Computed values

Task: estimate the r2SCAN result for a 2D form of Bi5SbTe9.
Answer: EA 4.4 eV

Q: What does HSE06@PBE give for the (110) surface of zinc-blende CdSe (space group F-43m) (8.6 Å film)?
A: The EA is 4.1 eV.
In the lab, CdSe (hexagonal, P63mc) shows an electron affinity of 4.95 eV.

Task: estimate the r2SCAN result for the (110) surface of rutile HfO2 (space group P42/mnm) (6.9 Å film).
Answer: EA 3.2 eV
As measured, HfO2 (phase not stated) has an electron affinity of 2.7 eV.

Task: estimate the r2SCAN result for the (11-20) surface plane of trigonal Cd2STe (space group P3m1) (4.3-Å-thick slab).
Answer: EA 3.3 eV

Q: What does PBE+D3(BJ) give for the (0001) surface of beta-Ge3N4 (space group P63/m) (6.2 Å film)?
A: The EA is 5.2 eV.

Q: What does r2SCAN give for a 2D form of boron phosphide?
A: The EA is 4.2 eV.

Q: What does r2SCAN give for the (110) surface plane of tetragonal Pb2SeTe (space group P4mm) (12.7-Å-thick slab)?
A: The EA is 3.6 eV.

Q: What does PBEsol give for the (100) surface plane of orthorhombic BAl2P2As (space group Imm2) (3.7-Å-thick slab)?
A: The EA is 3.9 eV.